First-principles data

Calculations on neutral Ruᵢ in strontium ruthenium cobalt oxide SrRuCoO₆ (space group P312, trigonal) (27-atom cell, μi = μi(pure element)) with DFT (r2SCAN) yield a formation energy of -1.87 eV.